DFT results

At the TPSS level, Sn2GeSi5 (P3m1) (under biaxial strain of +0.8% in the (0001) plane) shows a calculated band-gap energy of 0.00 eV.